Formula; Space group; Case; Method; Remark; Result
W2GeSi3; Cmmm; -2% uniaxial strain along [100]; SevenNet-0 (machine-learned potential); -; "elastic strain energy 2.256 meV atom⁻¹; uniaxial stress (+ tensile, − compressive) -2.591 GPa"
MgZn7S6Se2; P3m1; -1.5% biaxial strain in the (0001) plane; DFT (r2SCAN); -; "hole effective mass m_h* harmonically averaged over directions 0.446 m_e; elastic strain energy 4.564 meV atom⁻¹; average in-plane stress (tensile positive) -2.311 GPa"
In2YAlN4; Cm; -; DFT-PBE; without LO-TO splitting; maximum zone-center phonon frequency (no LO-TO splitting) 640 1/cm
In2Ga3AlAs6; P3m1; -; DFT-PBEsol; -; "mass density 5.165 g/cm^3; mean NN distance 2.484 Å; unit-cell parameter a 4.092 Å; c-axis length 20.30 Å; average distance from the As site to its 4 nearest neighbors 2.518 Å"